Computed values

* BiSbSeTe₂, sheet: LDA E_vac − E_CBM 4.81 eV
* rutile titanium(IV) oxide(0 0 1) slab [P4₂/mnm], 4.4 Å slab: PBE E_vac − E_CBM 3.98 eV; vs measured: TiO2 (rutile, P42/mnm): electron affinity 3.9 eV (approximate)
* TaNO [C2/m], (100) surface, 6.2 Å film: MS2 E_vac − E_CBM 4.94 eV
* CCsNS(1 0 0) slab [Pnma], 4.1 Å slab: PBE E_vac − E_CBM 1.57 eV